Calculated properties

Within RPBE//r2SCAN+rVV10, the reaction O-SiH(NMe2)2* + OH → O-Si(NMe2)2(OH)* + H (ligand's substitution by a radical; following O-H* + SiH(NMe2)3 → O-SiH(NMe2)2* + HNMe2; the grafted Si is bonded to one O of the surface) on silanol-terminated SiO2(101) in the α-cristobalite structure, αOH = 4.9 OH/nm² (single silanols only) (A = 1.63 nm² per surface cell) (remark: not checked against measurements; a higher saddle may lie on the way; depends on whether the radical takes a hydrogen bond; the surface has already gained unpaired spins) is found to have a forward reaction barrier from the adsorbed state of 0.03 eV.

The reaction Si-H* + MoO2Cl2 → Si-MoO2Cl* + HCl (ligand exchange on a hydrogen-ended surface) on Si(110) with one H atom bonded to every first-layer Si atom (A = 1.25 nm² per surface cell) was studied in HSE06-D3(BJ)//r2SCAN+rVV10 with a ωB97M-V cluster correction (remark: not checked against measurements), where its forward reaction barrier from the adsorbed state equals 1.87 eV, its ETS relative to separated reactants equals 1.43 eV, its ΔE‡_rev (adsorbed products) equals 1.02 eV and its energetic span δE, max(Ej − Ei) with state j after state i, desorption included equals 1.87 eV.